DFT results

Compound & Space group & Functional & Result \\
\hline
Np2N & P-3m1 & DFT (r2SCAN) & mean Bader basin volume (Np) 16.2 Å³; mean Bader basin volume (N) 10.8 Å³ \\
K8Co3O8 & C2/m & r2SCAN+U & mean Bader basin volume (K) 21.2 Å³; mean Bader basin volume (Co) 20.0 Å³; mean Bader basin volume (O) 19.6 Å³ \\
Mo$_{7}$Ti & R$\bar{3}$m & DFT (r2SCAN) & mean Bader basin volume (Ti) 10.1 Å³; mean Bader basin volume (Mo) 16.4 Å³ \\
CuPd$_{3}$Ti & Cmcm & DFT (r2SCAN) & mean Bader basin volume (Ti) 9.3 Å³; mean Bader basin volume (Pd) 16.6 Å³; mean Bader basin volume (Cu) 12.0 Å³ \\
GaIrLaN & P4/nmm & DFT (r2SCAN) & mean Bader basin volume (La) 20.6 Å³; mean Bader basin volume (Ir) 21.2 Å³; mean Bader basin volume (Ga) 11.7 Å³; mean Bader basin volume (N) 16.4 Å³ \\
Cr$_{4}$MoSc & F$\bar{4}$3m & DFT (r2SCAN) & mean Bader basin volume (Sc) 9.8 Å³; mean Bader basin volume (Mo) 18.4 Å³; mean Bader basin volume (Cr) 13.4 Å³ \\
VZn2Al8 & C2/m & DFT (r2SCAN) & mean Bader basin volume (V) 13.8 Å³; mean Bader basin volume (Zn) 17.1 Å³; mean Bader basin volume (Al) 15.2 Å³ \\
YCa$_{2}$LiSe$_{4}$ & P2/m & DFT (r2SCAN) & mean Bader basin volume (Li) 4.2 Å³; mean Bader basin volume (Ca) 13.7 Å³; mean Bader basin volume (Y) 15.2 Å³; mean Bader basin volume (Se) 37.7 Å³ \\
thorium brannerite (Ti$_{2}$ThO$_{6}$) & - & DFT (r2SCAN) & mean Bader basin volume (Th) 17.6 Å³; mean Bader basin volume (Ti) 7.0 Å³; mean Bader basin volume (O) 14.1 Å³ \\
Ga$_{4}$Ru$_{4}$Sr$_{3}$ & I$\bar{4}$3m & DFT (r2SCAN) & mean Bader basin volume (Sr) 19.6 Å³; mean Bader basin volume (Ru) 21.7 Å³; mean Bader basin volume (Ga) 22.3 Å³ \\
Mg$_{4}$Ca & Immm & DFT (r2SCAN) & mean Bader basin volume (Ca) 17.4 Å³; mean Bader basin volume (Mg) 27.6 Å³ \\
Sc$_{4}$NSe$_{3}$ & Cmmm & DFT (r2SCAN) & mean Bader basin volume (Sc) 10.9 Å³; mean Bader basin volume (N) 17.2 Å³; mean Bader basin volume (Se) 27.9 Å³ \\